an N dangling bond (backed by two Si) near the interface of Si3N4 on the polar faces of Al0.25Ga0.75N, 3.3 Å into the amorphous Si3N4 from interface 1, the metal face, (0001), of Al0.25Ga0.75N against Si3N4, Fermi level at the VBM of Al0.25Ga0.75N, against H2 molecules / r²SCAN (remark: one site in one model; the defect moves or rebonds away from this site; not checked against measurements) / defect formation energy with the hydrogen-passivated site as the starting structure, charge -1: 2.82 eV
threefold-coordinated Si atom bonded to two Si and one O, close to the interface of ZrO<sub>2</sub>/SiO<sub>2</sub> on Si(001), 0.5 Å into the Si from interface 4, the lower (001) face of Si against SiO2, Fermi level at the VBM of Si, against H2 molecules / r²SCAN (remark: one site in one model; not checked against measurements) / defect formation energy with the hydrogen-passivated site as the starting structure, charge +1: 1.35 eV / defect formation energy with the hydrogen-passivated site as the starting structure, charge 0: 1.32 eV / defect formation energy with the hydrogen-passivated site as the starting structure, charge -1: 2.15 eV
a Si dangling bond (backed by one Ge, one O and one Si) near the interface of SiO2 on Si0.5Ge0.5(001) strained to Si, 0.7 Å into the Si0.5Ge0.5 from interface 2, Fermi level at the VBM of Si0.5Ge0.5, against H2 molecules / HISS (remark: one site in one model; not checked against measurements) / defect formation energy with the hydrogen-passivated site as the starting structure, charge +1: 0.92 eV / defect formation energy with the hydrogen-passivated site as the starting structure, charge 0: 1.12 eV / defect formation energy with the hydrogen-passivated site as the starting structure, charge -1: 2.34 eV
threefold-coordinated Si with two C and one N neighbours and an unpaired dangling bond, near the nitrided SiO<sub>2</sub>/4H-SiC(11-20) interface, 0.7 Å into the 4H-SiC from interface 1, Fermi level at the VBM of 4H-SiC, against H2 molecules / r²SCAN (remark: one site in one model; not checked against measurements) / defect formation energy with the hydrogen-passivated site as the starting structure, charge +1: 0.72 eV / defect formation energy with the hydrogen-passivated site as the starting structure, charge 0: 1.63 eV / defect formation energy with the hydrogen-passivated site as the starting structure, charge -1: 4.00 eV
terminal O atom attached to only one Al near the a-Al<sub>2</sub>O<sub>3</sub>/monolayer MoS<sub>2</sub> heterointerface, 0.3 Å into the amorphous Al2O3 from interface 2, Fermi level at the VBM of monolayer MoS2, against H2 molecules / HSE06+D3(BJ) (remark: one site in one model; a nearby site is lower; a lower state of another sort isn't counted; not converged with the cell's size; not checked against measurements) / defect formation energy with the hydrogen-passivated site as the starting structure, charge -1: 4.04 eV
Ge DB backed by three Ge atoms near the Ge(001)/HfO<sub>2</sub> interface, 0.4 Å into the Ge from interface 1, the upper (001) face of Ge against HfO2, Fermi level at the VBM of Ge, against H2 molecules / HISS (remark: one site in one model; a nearby site is lower; a lower state of another sort isn't counted; not checked against measurements) / defect formation energy with the hydrogen-passivated site as the starting structure, charge +1: 0.73 eV
a Si dangling bond (backed by two Si and one O) near the interface of HfO2/nitrided SiO2 on Si(001), 0.4 Å into the Si from interface 1, the upper (001) face of Si against SiO2, Fermi level at the VBM of Si, against H2 molecules / r²SCAN (remark: one site in one model; not checked against measurements) / defect formation energy with the hydrogen-passivated site as the starting structure, charge +1: 1.30 eV / defect formation energy with the hydrogen-passivated site as the starting structure, charge 0: 1.31 eV / defect formation energy with the hydrogen-passivated site as the starting structure, charge -1: 2.16 eV
DB_N (back bonds to two Ga and one Al) near the interface of Al<sub>2</sub>O<sub>3</sub> with (0001)-oriented Al<sub>0.25</sub>Ga<sub>0.75</sub>N, Al<sub>0.25</sub>Ga<sub>0.75</sub>N side, 1.3 Å from interface 2 (N-polar (000-1) Al<sub>0.25</sub>Ga<sub>0.75</sub>N/Al<sub>2</sub>O<sub>3</sub>), E<sub>F</sub> = 0 at the VBM of Al<sub>0.25</sub>Ga<sub>0.75</sub>N, molecular H<sub>2</sub> reservoir / r²SCAN (remark: one site in one model; not checked against measurements) / defect formation energy with the hydrogen-passivated site as the starting structure, charge 0: 2.42 eV / defect formation energy with the hydrogen-passivated site as the starting structure, charge -1: 3.47 eV